DFT results

With r2SCAN meta-GGA, we obtain for the (100) surface of ZrAu3 (Pmmn) (9.6 Å film) an average nearest-neighbor distance of 2.824 Å, a geometric slab thickness excluding atomic radii of 7.414 Å and a minimum interatomic distance of 2.789 Å.